Calculated properties

rev-vdW-DF2 predicts that the reaction H2O2* → 2 OH* on Ir(111) precovered with 2.9 PF3 per nm² (1.03 nm² cell) (remark: not checked against measurements) has a surface reaction energy ΔE, each adsorbate in its own cell of -2.33 eV.
HSE06 on r2SCAN+rVV10 geometries predicts that m-Hf0.5Zr0.5O2 (P21/c) (coherent with the (011) plane of the polar phase at -1% biaxial strain, in its own most stable orientation, one SQS supercell (Hf16Zr16O64)) (remark: not checked against measurements) has a calculated Eg of 5.64 eV.
BEEF-vdW on rescaled rev-vdW-DF2 geometries predicts that As in place of one Ti atom 1.0 Å below the Si-terminated C49-TiSi2(021) surface (axes a < c < b, As relaxes off the site) (remark: the same calculation in rev-vdW-DF2 missed its lab check on pure metals; the real surface would probably be partly covered by its own adatoms; reference state: metastable, as a structure with a displaced host atom lies lower) has a segregation energy relative to the equivalent site 4.5 Å below the surface (negative if this site is favored) of -2.08 eV.
HSE06 on r2SCAN geometries predicts that an O atom (bonded to 2 In and 2 Zn; 3.33 Å from the defect) at an O vacancy holding one H (charge +1; as H on metal; the missing O was bonded to 1 In and 2 Zn; nearest metals Zn at 1.7 Å, Zn at 1.7 Å, Zn at 2.8 Å, In at 3.0 Å and In at 3.3 Å) in non-crystalline In–Ga–Zn oxide with [In]:[Ga]:[Zn] = 1:1:4 (remark: such values missed their lab check; a learned potential made the glass; includes a lasting rearrangement of the glass) has a ¹⁷O quadrupole coupling C_Q (eQV_zz/h) of -1.74 MHz.
HSE06 hybrid DFT gives the silicon–carbon complex (SiN–CN) in beta-silicon nitride (charge +1, spin 1/2, on the N site with 3 Si at a mean 1.73 Å and the N site with 3 Si at a mean 1.73 Å, about C1 symmetry, nucleus: C with 4 Si at 1.86 to 1.88 Å, part of the defect, 1.88 Å from the atom with the most spin) (remark: this charge is never the stable one) an isotropic ¹³C hyperfine coupling constant of -4.00 MHz, a ¹³C anisotropic hyperfine parameter b (A∥ = a + 2b) of 0.89 MHz, a site spin magnetisation (Voronoi-cell integration) of 0.002 electrons, a Ns↑ − Ns↓ in the atom's PAW sphere of -0.001 electrons and a l = 1 component of the spin population in the atom's PAW sphere of -0.001 electrons.
r2SCAN meta-GGA predicts that Ti2AlC in P63/mmc (MAX-phase structure, in shear on (0001) along [1-100], other stresses relaxed) (remark: this method missed its lab check) has a τ_ideal (true shear stress, first peak) of 9.87 GPa and a theoretical shear strength normalised by the shear modulus of 0.083.
optB86b-vdW on r2SCAN geometries gives rhenium diffusing by the vacancy mechanism in molybdenum disilicide in I4/mmm, tetragonal (substituting for Mo, as a complex with a vacant Mo site) (remark: not checked against measurements; may not be converged with the cell's size; a structure wasn't relaxed in its final electronic state) an impurity–vacancy binding energy (positive if attractive) of 0.15 eV.
r2SCAN meta-GGA gives an O atom (neighbours Ga at 1.86 Å (which has 3 O), Ga at 1.87 Å (4 O), In at 2.18 Å (5 O); 2.92 Å from the defect) at an O vacancy with one H 2.3 Å away (charge 0; as H on metal; the missing O was bonded to 2 Ga and 1 Zn; the metals nearest to the vacant site are Ga at 1.6 Å, Zn at 2.6 Å, Ga at 2.9 Å, Zn at 3.4 Å and Ga at 3.4 Å) in non-crystalline In–Ga–Zn oxide with [In]:[Ga]:[Zn] = 2:3:1 (remark: a learned potential made the glass; this form is never the stable one in HSE06) a Ns↑ − Ns↓ in the atom's PAW sphere of 0.009 electrons and a p contribution to the atom's net spin in its projector augmented-wave (PAW) sphere of 0.053 electrons.